Calculated properties

At the DFT-HSE06 level, a sheet of MoWS$_4$ (+0.75% biaxial strain in its plane) shows a theoretical electronic band gap of 2.31 eV.